Calculated properties

## tetragonal Ag$_2$CuSiS$_4$ in I$\bar{4}$, Al$_{\mathrm{Si}}$ defect, on 1 of 4 sublattice sites
GGA-PBEsol results
density of states within about 0.4 eV of the Fermi energy: 0.563 states/eV per atom

## tetragonal Sr$_2$Pt$_3$AuGe$_4$ in P$\bar{4}$m2, v$_{\mathrm{Pt}}^{×}$ defect (4-fold site), supercell size: 30 atoms
HSE results
density of states within about 0.4 eV of the Fermi energy: 0.349 states/eV per atom

## monoclinic In$_6$N$_2$P$_3$Sb in Pm, v$_{\mathrm{N}}^{×}$ defect (site 2 of 2), supercell size: 24 atoms
r²SCAN results
density of states within about 0.4 eV of the Fermi energy: 0.163 states/eV per atom

## rhombohedral Al$_4$Ti$_2$C$_5$ in R$\bar{3}$m, v$_{\mathrm{C}}^{×}$ defect (next to 3 Al and 3 Ti), supercell size: 33 atoms
GGA-PBEsol results
density of states within about 0.4 eV of the Fermi energy: 0.218 states/eV per atom

## RhGe4 in P3121
HSE results
density of states within about 0.4 eV of the Fermi energy: 0.201 states/eV per atom

## orthorhombic Si$_4$C$_3$Ge in Pmn2$_1$, B$_{\mathrm{C}}$ defect (site 1 of 3), on 1 of 12 sublattice sites
GGA-PBEsol results
density of states within about 0.4 eV of the Fermi energy: 0.110 states/eV per atom

## tetragonal U$_2$Ru$_2$Sn in P4/mbm, Zn$_{\mathrm{Sn}}$ defect, on 1 of 6 sublattice sites
r²SCAN results
density of states within about 0.4 eV of the Fermi energy: 1.661 states/eV per atom

## B13C2 in R-3m, Ga substituting for B (next to 5 B and 1 C), 1 in 52
optB86b-vdW results
density of states within about 0.4 eV of the Fermi energy: 0.181 states/eV per atom